formula & space group & functional & remark & direct optical absorption onset E$_{onset}$ at 1 μm⁻¹ [eV] & calculated optical absorption onset relative to E$_{g}$ [eV] & direct optical absorption onset E$_{onset}$ at 10 μm⁻¹ [eV] & direct absorption coefficient at 589 nm [per μm] & η$_{max}$ of an ideal 0.5 μm thick solar cell (direct transitions only) [%] \\
\hline
tetragonal Ba$_{2}$CoF$_{6}$ & I4/mmm & r²SCAN+U shifted to the HSE06 gap & - & 6.93 & 1.92 & 7.00 & 0.00 & 0.0 \\
monoclinic Rb$_{2}$K$_{3}$AgBr$_{6}$ & C2/m & r²SCAN+rVV10 shifted to the HSE06 gap & - & 5.15 & 0.88 & 5.80 & 0.00 & 0.0 \\
monoclinic NaAlSi$_{3}$O$_{8}$ & Pc & r²SCAN shifted to the HSE06 gap & - & 7.80 & 0.86 & 8.70 & 0.00 & 0.0 \\
rhombohedral Na$_{2}$Sr(CO$_{3}$)$_{2}$ & R$\bar{3}$ & r²SCAN shifted to the HSE06 gap & - & 7.01 & 0.88 & 8.16 & 0.00 & 0.0 \\
Sr2CePtO6 & C2/m & r²SCAN shifted to the HSE06 gap & - & 3.53 & 0.35 & 3.64 & 0.00 & 1.4 \\
triclinic C$_{16}$H$_{14}$N$_{4}$ & P$\bar{1}$ & r²SCAN+rVV10 shifted to the HSE06 gap & - & 3.36 & 0.02 & 3.48 & 0.00 & 1.9 \\
orthorhombic Ba$_{3}$SiS$_{5}$ & Pnma & r²SCAN+rVV10 shifted to the HSE06 gap & - & 4.02 & 0.20 & 4.34 & 0.00 & 0.1 \\
PmAsO4 & I41/amd & r²SCAN shifted to the HSE06 gap & 4f levels left out & 6.37 & 0.29 & 7.16 & 0.00 & 0.0 \\
C₄H₅AgN₂ & P2₁/c, no. 14 & r²SCAN+rVV10 shifted to the HSE06 gap & - & 4.74 & 0.16 & 5.05 & 0.00 & 0.0 \\
orthorhombic LiSrTa$_{2}$O$_{6}$(OH) & Ama2 & r²SCAN shifted to the HSE06 gap & - & 4.67 & 0.78 & 5.05 & 0.00 & 0.0 \\
triclinic V$_{4}$OF$_{11}$ & P1 & r²SCAN+U shifted to the HSE06 gap & - & 2.95 & 0.03 & 3.17 & 0.00 & 5.0 \\
tetragonal CaMg$_{14}$MnO$_{16}$ & P4/mmm & r²SCAN+U shifted to the HSE06 gap & - & 5.42 & 1.33 & 6.61 & 0.00 & 0.0 \\
monoclinic C$_{5}$H$_{3}$AgBrNO$_{3}$S & C2/c & r²SCAN+rVV10 shifted to the HSE06 gap & - & 4.02 & 0.21 & 5.15 & 0.00 & 0.0 \\
MgNi2(PO4)2 & C2/c & r²SCAN+U shifted to the HSE06 gap & - & 5.04 & 0.27 & 5.47 & 0.00 & 0.0 \\
monoclinic Rb$_{2}$Pm$_{2}$NpS$_{6}$ & C2/m & r²SCAN+rVV10 shifted to the HSE06 gap & 4f levels left out & 3.12 & 0.21 & 3.87 & 0.00 & 2.3 \\
tetragonal AgBiMo$_{2}$O$_{8}$ & I$\bar{4}$m2 & r²SCAN shifted to the HSE06 gap & - & 3.46 & 0.09 & 4.37 & 0.00 & 1.3 \\
monoclinic CsBaNbS$_{4}$ & P2$_{1}$/m & r²SCAN+rVV10 shifted to the HSE06 gap & - & 3.46 & 0.23 & 3.60 & 0.00 & 1.5 \\
monoclinic BiZnF$_{5}$ & C2/c & r²SCAN shifted to the HSE06 gap + SOC & - & 5.41 & 0.36 & 5.55 & 0.00 & 0.0 \\
monoclinic Rb$_{3}$Pr$_{2}$PmS$_{6}$ & C2/m & r²SCAN+rVV10 shifted to the HSE06 gap & 4f levels left out & 3.56 & 0.43 & 3.67 & 0.00 & 0.9 \\
monoclinic Rb$_{3}$Ba$_{2}$UO$_{6}$ & C2/m & r²SCAN+U shifted to the HSE06 gap & - & 3.81 & 0.57 & 5.31 & 0.00 & 0.5 \\
AgSnH2F8 & P-1 & r²SCAN+rVV10 shifted to the HSE06 gap & - & 3.23 & 0.05 & 4.71 & 0.00 & 1.5 \\
monoclinic Ba$_{2}$TeO$_{5}$ & C2/c & r²SCAN shifted to the HSE06 gap & - & 4.70 & 0.37 & 5.37 & 0.00 & 0.0 \\
Mg2InSbO6 & R3 & r²SCAN shifted to the HSE06 gap & - & 4.26 & 0.19 & 4.99 & 0.00 & 0.0 \\
Na2LiPuBr6 & R3 & r²SCAN+rVV10 shifted to the HSE06 gap & - & 3.81 & 0.42 & 5.41 & 0.00 & 0.2 \\